Calculated properties

r2SCAN (on a learned potential's structures, which DFT didn't relax again where its forces were small, with any size correction from that potential's own relaxations) predicts that olivine-type CaYGaO4 (ion: Cu, by: interstitial, directions: 1) has an interstitial Cu migration barrier along the lowest-energy path of 0.752 eV.